Simulation summary

At the r2SCAN level, Ag3Zn2Al6 (R-3m) shows an EFG tensor eigenvalue Vzz for Zn of -3.36 ×10²¹ V/m², a Zn-site field-gradient asymmetry parameter of 0.00, a Zn quadrupolar coupling magnitude of 9.93 MHz and a highest zero-field quadrupole resonance frequency of the Zn nuclei of 2.98 MHz.
According to r2SCAN, BaIr (P63/mmc, hexagonal) has an EFG tensor eigenvalue Vzz for Ba of 10.0 ×10²¹ V/m², a Ba-site field-gradient asymmetry parameter of 0.00, a Ba quadrupolar coupling magnitude of 57.3 MHz and a highest zero-field quadrupole resonance frequency of the Ba nuclei of 28.6 MHz.
At the r2SCAN level, TiRhPtIn (I-4m2, tetragonal) shows an EFG tensor eigenvalue Vzz for In of 1.18 ×10²¹ V/m², an In-site field-gradient asymmetry parameter of 0.00, an In quadrupolar coupling magnitude of 22.0 MHz and a highest zero-field quadrupole resonance frequency of the In nuclei of 3.67 MHz.
At the r2SCAN level, PtSi (platinum silicide) (P4/nmm, tetragonal) shows an EFG tensor eigenvalue Vzz for Si of -3.09 ×10²¹ V/m² and a Si-site field-gradient asymmetry parameter of 0.00.
According to r2SCAN, Zn3In2Ga4 (Fmmm) has an EFG tensor eigenvalue Vzz for In of 4.53 ×10²¹ V/m², an In-site field-gradient asymmetry parameter of 0.24, an In quadrupolar coupling magnitude of 84.6 MHz, a highest zero-field quadrupole resonance frequency of the In nuclei of 14.0 MHz, an EFG tensor eigenvalue Vzz for Ga of -4.18 ×10²¹ V/m² and a Ga-site field-gradient asymmetry parameter of 0.70.
According to r2SCAN, Mg2GeSe4 (Pnma, orthorhombic) has an EFG tensor eigenvalue Vzz for Ge of -1.39 ×10²¹ V/m², a Ge-site field-gradient asymmetry parameter of 0.31, a Ge quadrupolar coupling magnitude of 6.61 MHz and a highest zero-field quadrupole resonance frequency of the Ge nuclei of 1.09 MHz.
According to r²SCAN+rVV10, C2H6OS (P21/c, monoclinic) has an EFG tensor eigenvalue Vzz for O of 16.5 ×10²¹ V/m², an O-site field-gradient asymmetry parameter of 0.25, an O quadrupolar coupling magnitude of 10.2 MHz, a highest zero-field quadrupole resonance frequency of the O nuclei of 3.02 MHz, an EFG tensor eigenvalue Vzz for S of -19.6 ×10²¹ V/m² and a S-site field-gradient asymmetry parameter of 0.30.
According to r2SCAN, BaAlH4I (C2/m, monoclinic) has an EFG tensor eigenvalue Vzz for Ba of -1.55 ×10²¹ V/m², a Ba-site field-gradient asymmetry parameter of 0.12, a Ba quadrupolar coupling magnitude of 8.83 MHz, a highest zero-field quadrupole resonance frequency of the Ba nuclei of 4.42 MHz, an EFG tensor eigenvalue Vzz for Al of 1.68 ×10²¹ V/m² and an Al-site field-gradient asymmetry parameter of 0.26.
At the r2SCAN level, NaClO4·H2O (C2/c, monoclinic) shows an EFG tensor eigenvalue Vzz for Cl of 0.67 ×10²¹ V/m², a Cl-site field-gradient asymmetry parameter of 0.25, a Cl quadrupolar coupling magnitude of 1.31 MHz and a highest zero-field quadrupole resonance frequency of the Cl nuclei of 0.664 MHz.
According to r2SCAN, Ca2Pt2Sn3 (C2/m, monoclinic) has an EFG tensor eigenvalue Vzz for Ca of -2.08 ×10²¹ V/m², a Ca-site field-gradient asymmetry parameter of 0.82, a Ca quadrupolar coupling magnitude of 2.05 MHz and a highest zero-field quadrupole resonance frequency of the Ca nuclei of 0.407 MHz.
At the r2SCAN level, Cu3(PO4)2 (copper phosphate) (P-1, triclinic) shows an EFG tensor eigenvalue Vzz for P of -2.88 ×10²¹ V/m² and a P-site field-gradient asymmetry parameter of 0.55.
At the r2SCAN level, Ta2CoRh5 (Pbam, orthorhombic) shows an EFG tensor eigenvalue Vzz for Ta of -1.40 ×10²¹ V/m², a Ta-site field-gradient asymmetry parameter of 0.73, a Ta quadrupolar coupling magnitude of 107 MHz, a highest zero-field quadrupole resonance frequency of the Ta nuclei of 21.6 MHz, an EFG tensor eigenvalue Vzz for Co of -3.56 ×10²¹ V/m² and a Co-site field-gradient asymmetry parameter of 0.70.